DFT results

crystal & symmetry & system & functional & ionisation energy [eV] \\
\hline
K2MnS2 & Ibam, No. 72 & (010) slab, terminated by K over S, from the bulk band edges & DFT-HSE06 & 4.0 \\
Ni2V2O7 & P21/c & (001) surface, ending in O (out of NiVO) over half a plane of O, NiV (out of NiVO) and O, from the bulk band edges & DFT-HSE06 & 8.9 \\
antifluorite Rb2O & - & (331) slab, terminated by Rb over O, from the bulk band edges & DFT-HSE06 & 2.6 \\
Y2Co(SO4)2(TeO3)2 & P-1, No. 2 & (010) slab, terminated by O over O and OTe, from the bulk band edges & DFT-HSE06 & 7.5 \\
beta-BaV2(P2O7)2 & - & (001) slab, terminated by O over PO, from the bulk band edges & r2SCAN+U & 7.8 \\
Sr5Sb3F & I4/mcm, No. 140 & (101) slab, terminated by half a layer of Sr over Sb, from the bulk band edges & r2SCAN+rVV10 & 2.2 \\
AlPO4-31 & R-3 & (10-10) surface, ending in O (out of 4 O) over AlPO, O, 3 O (out of 4 O) and AlPO3, from the bulk band edges & DFT-HSE06 & 11.4 \\
Gd2MoO6 & C2/c, No. 15 & (100) slab, terminated by O over O and Gd, from the bulk band edges & DFT-HSE06 & 6.7 \\
Mg2HgSe3 & Cc, No. 9 & (010) slab, terminated by MgHgSe2 over Mg2Se2, from the bulk band edges & r2SCAN+rVV10 & 6.4 \\
Ag2VO(P2O7) & P2_1/c, No. 14 & (011) slab, terminated by half a layer of O over half a layer of O and Ag2O, from the bulk band edges & DFT-HSE06 & 7.3 \\
Sr2Fe3O3Se2 & Pbam, No. 55 & (100) slab, terminated by Fe over O, from the bulk band edges & DFT-HSE06 & 4.4 \\
Ag2InGaS4 & I-4, No. 82 & (102) slab, terminated by Ag2InGaS3 over S, from the bulk band edges & DFT-r2SCAN & 6.0 \\
Al(IO3)3 & P6_3, No. 173 & (10-10) slab, terminated by O over O, I and O, from the bulk band edges & DFT-HSE06 & 9.4 \\
Zn2SiO4 & R-3 & (10-11) surface, ending in O (out of ZnO) over Zn, Zn, O, Si, 2 O (out of 3 O) and 3 O, from the bulk band edges & DFT-r2SCAN & 7.8 \\
AgZnPO4 & P2_1/c, No. 14 & (10-2) slab, terminated by O over ZnO, from the bulk band edges & DFT-HSE06 & 7.5 \\
GdTa3O9 & P2_1/m, No. 11 & (001) slab, terminated by 2 O over Gd, from the bulk band edges & DFT-r2SCAN & 7.0 \\